Computed values

PBE+U gives CoNbO$_2$F$_2$ [C2/c, no. 15] a lattice constant a of 11.29 Å, a lattice constant b of 5.497 Å, a lattice constant c of 5.741 Å and a β of the conventional cell of 118.1 °.
DFT (PBE) gives Cu$_3$In$_2$AlO$_6$ [C2/m, no. 12] (12 GPa) a lattice constant a of 11.59 Å, a lattice constant b of 3.059 Å, a lattice constant c of 9.333 Å, a density of 6.309 g/cm³, a mean distance to the nearest neighbour of 1.884 Å and a shortest distance from O to its first shell of neighbours of 1.797 Å.